Within hybrid DFT (HSE06), CuPt3Co2 in P4/mmm is found to have a net magnetic moment μ of 0.90 μB/atom.
Within DFT (r2SCAN), cobalt at the nickel position (14-fold site) in dinickel germanide in P6_3/mmc (1 in 24) is found to have an a-axis length of 3.977 Å, a unit-cell edge length c of 5.032 Å, a ⟨d⟩ from the doped site to its 14 NNs of 2.600 Å and an atomic volume change ΔΩ/Ω_0 of -0.153 %.
Within DFT (PBEsol), a neutral silicon vacancy (8-fold site) in Co6TiSi5 in P2/m (48-atom cell) is found to have a DOS within ~0.4 eV of E_F of 0.694 states/eV per atom, a spin polarization near the Fermi level of 2.70 % and a highest spin magnetic moment among all atomic sites of 0.479 μB.
anatase (titania) was studied in DD-RSH-CAM, where its calculated widest DOS gap near the Fermi level E_F equals 4.645 eV and its calculated energy gap between occupied and unoccupied states equals 4.645 eV. Experimentally, it has a band gap of 3.2 eV (anatase, bulk).
Within DFT (PBEsol), Zr3YC2S2 in P3m1 is found to have an elastic constant C33 of 310.7 GPa, an elastic constant C44 of 129.5 GPa, a Poisson's ratio from the Hill-averaged bulk and shear moduli of 0.216, a polycrystalline longitudinal elastic wave velocity v_l of 7.237 km s⁻¹, a v_t (polycrystal) of 4.354 km s⁻¹ and a Debye temperature Θ_D from the average sound velocity of 571.6 K.
Within DFT (PBEsol), zirconium at the titanium position in AlCo2Ti in P4/mmm (1 in 8) is found to have a substitution energy E_sub of 0.62 eV.
Gadolinium at the barium position (site 1 of 2) in barium titanium oxide in C222_1 (1 in 6) was studied in hybrid DFT (HSE06), where its calculated widest DOS gap near the Fermi level E_F equals 3.173 eV and its calculated energy gap between occupied and unoccupied states equals 0.000 eV. As measured, undoped BaTiO3 (tetragonal, P4mm) has a band gap of 3.3 eV.
Within PBEsol+SOC, an Al4Ni2PtCo(1 1 0) slab in P4mm (4.1 Å film) is found to have a work function of 4.85 eV.
a Mg2GeSiO6(0 1 0) slab in P2_1/c (7.6 Å film) was studied in PBEsol+D3(BJ), where its ionization potential (IP) equals 6.23 eV.
Within DFT (PBEsol), a CaHOF(1 0 0) slab in Pmn2_1 (7.0 Å film) is found to have a surface energy per unit area of 0.75 J/m2.
Within DFT (r2SCAN), Pb4NaB3N6 in Im-3m is found to have a volumetric mass density of 7.415 g/cm³, a mean NN distance of 1.817 Å, an a-axis length of 7.569 Å and an average distance from Pb to its 6 nearest neighbors of 2.732 Å.
Within DFT (r2SCAN), SnGe2SiTe8 in P-4 (remark: doubtful: it relaxed to a cell whose proportions differ from the given one's by over 8%) is found to have an atomic volume of 36.8 A^3/atom.
Within PBEsol+DMFT, antimony at the bismuth position in NbBiMnO5 in P1 (1 in 4) is found to have a maximum long-time d-shell magnetic moment in the paramagnetic phase of 4.837 μB and a largest instantaneous d-shell magnetic moment of 4.854 μB.
Ti5VIr6 in Immm was studied in DFT (r2SCAN), where its formation enthalpy equals -0.93 eV per atom.
Within r²SCAN+D3(BJ)-ATM, Zn substituting for Au in Fr4AuBr3 in Cmmm (1 in 4) is found to have a cell spin magnetic moment of 1 μB and a highest spin magnetic moment among all atomic sites of 0.359 μB.
Within r²SCAN+rVV10, germanium at the tin position in distrontium stannate in P4_2/ncm (1 in 4) (remark: doubtful) is found to have a substitution energy E_sub of -0.11 eV.